{"formula": "stannite SnCdCu₂S₄", "sg": "I4̄2m, No. 121", "xc": "r2SCAN", "a-axis lattice constant [Å]": 5.585, "lattice parameter c [Å]": 10.88, "D_calc [g/cm3]": 4.760, "nearest-neighbor distance averaged over all atoms [Å]": 2.357, "expt.": "a = 5.586 Å (tetragonal), density 4.75 g/cm³ (tetragonal)"}